{"compound": "Li2MoO3(TeO3)", "space_group": "P21/c", "system": "at 300 K", "method": "r2SCAN meta-GGA", "κph [W/m-K]": 2.2, "lattice thermal conductivity κ_pure of isotopically pure material [W/m-K]": 2.2, "phonon thermal conductivity κph in grains of size 100 nm [W/m-K]": 1.8, "phononic thermal diffusivity [mm²/s]": 0.87, "heat capacity at constant volume (Cv) [MJ/(m³ K)]": 2.54, "heat-capacity-weighted anharmonic linewidth-to-frequency ratio in percent": 4.3}
{"compound": "penroseite (NiSe2)", "method": "r2SCAN meta-GGA", "average frequency weighted by the Ni partial VDOS [cm^-1]": 159, "average frequency weighted by the Se partial VDOS [cm^-1]": 163}
{"compound": "ordered Ga0.5Al0.5Sb", "space_group": "I-42d", "system": "at T = 300 K", "method": "r2SCAN+rVV10", "wavenumber below which vibrational modes carry 50% of the heat current [cm^-1]": 33, "wavenumber below which vibrational modes carry 90% of the heat current [cm^-1]": 73}
{"compound": "LaCuO2", "space_group": "P63/mmc", "system": "at 600 K", "method": "r2SCAN meta-GGA", "phononic part of the thermal conductivity for heat flow along the crystallographic a axis [W/m-K]": 5.3, "b-axis lattice thermal conductivity [W/m-K]": 5.3, "κ_lat (c axis) [W/m-K]": 6.3}